First-principles data

compound & symmetry & case & functional & remark & surface energy per unit area [J m-2] & experiment \\
\hline
Ge$_2$HfRh$_3$(10$\bar{1}$0) surface & No. 194 & 11.0 Å thick film & DFT-HSE06 & doubtful: it includes the strain energy of another functional's geometry & 2.05 & - \\
CaHfIr(100) surface & No. 129 & 6.7 Å thick film & DFT-PBEsol & - & 1.40 & - \\
CoNi(001) surface & No. 12 & 15.1 Å thick film & vdW-DF-cx & doubtful: it includes the strain energy of another functional's geometry & 2.98 & - \\
Bi$_3$Pd$_4$(101) surface & No. 139 & 3.5 Å thick film & DFT-HSE06 & doubtful: it includes the strain energy of another functional's geometry & 0.70 & - \\
IrLa$_2$(10$\bar{1}$0) surface & No. 164 & 7.3 Å thick film & r2SCAN+SOC & - & 0.91 & - \\
Zr4PtCu & P4/mmm & (110) surface, 4.6 Å film & EAM (force field) & - & 1.66 & - \\
Co$_2$Si$_3$V(11$\bar{2}$0) surface & No. 160 & 7.5 Å thick film & PET-OMat-S (machine-learned potential) & - & 2.04 & - \\
HfSi$_2$Ta$_2$Zr(100) surface & No. 107 & 3.8 Å thick film & PET-OMat-S (machine-learned potential) & - & 2.25 & - \\
AlNbRh$_2$(110) surface & No. 123 & 6.1 Å thick film & PET-OMat-S (machine-learned potential) & - & 2.19 & - \\
Cu4Al & P21/m & (100) surface, 8.4 Å film & DFT (LDA) & doubtful: it includes the strain energy of another functional's geometry & 2.05 & - \\
Cr(111) surface & No. 223 & 6.8 Å thick film & DFT-r2SCAN & - & 3.89 & Cr (phase not stated): mean surface energy = 2.3 J/m² (at melting point) \\
LaPSY(11$\bar{2}$0) surface & No. 160 & 8.1 Å thick film & DFT-HSE06 & doubtful: it includes the strain energy of another functional's geometry & 1.28 & - \\
TlCdInBr6 & P312 & (11-20) surface, 3.5 Å film & PET-OMAD-S (machine-learned potential) & - & 0.10 & - \\
Al4PAs2Sb & I-42m & (100) surface, 8.6 Å film & PBEsol+D3(BJ) & doubtful: it includes the strain energy of another functional's geometry & 1.31 & - \\
In$_5$Rh$_2$(110) surface & No. 12 & 11.1 Å thick film & DFT-PBEsol & - & 1.15 & - \\
AgAu$_3$Zn$_4$(11$\bar{2}$0) surface & No. 166 & 11.0 Å thick film & MACE-MPA-0 (machine-learned potential) & - & 0.66 & - \\